Computed values

Calculations on SmZr2N3 (space group P-3m1) with DFT (r2SCAN) yield a heat of formation of -1.89 eV atom⁻¹.